Crystal	Symmetry	System	Functional	Remark	Result
monoclinic hafnium oxide	P2₁/c	Hf self-interstitial, net spin moment: 0 μB for charge 0, 1 μB for charge -1	HISS	a lower electronic state was found; the host also self-traps holes; such values missed their lab check	vertical emission energy for radiative capture of a hole by the defect in charge state -1 5.16 eV
4H-silicon carbide	-	Os on the Si site, at the k site of the Si sublattice, magnetization 1 μB (charge state +1) and 0 μB (charge state 0), metastable geometry in charge state 0	DD-r²SCAN	such values missed their lab check	vertical luminescence energy for conduction-band electron capture, initial defect charge +1 1.99 eV; vertical defect-to-conduction-band transition energy, initial charge 0 2.48 eV; vertical emission energy for radiative capture of a hole by the defect in charge state 0 1.02 eV; vertical excitation energy from the VBM to the defect level, initial charge state +1 1.51 eV
wurtzite aluminum nitride	-	Si on the N site, net spin moment: 3 μB for charge +2, 2 μB for charge +1	r²SCAN	the spin is unsure; such energies were too low in their lab check	vertical luminescence energy for conduction-band electron capture, initial defect charge +2 3.05 eV; vertical defect-to-conduction-band transition energy, initial charge +1 4.44 eV; vertical emission energy for radiative capture of a hole by the defect in charge state +1 0.46 eV; vertical excitation energy from the VBM to the defect level, initial charge state +2 1.86 eV
monoclinic zirconia	-	Re on the Zr site, net spin moment: 3 μB for charge 0, 2 μB for charge -1	HSE	the host also self-traps holes; such energies were too low in their lab check	vertical emission energy for radiative capture of a hole by the defect in charge state -1 3.83 eV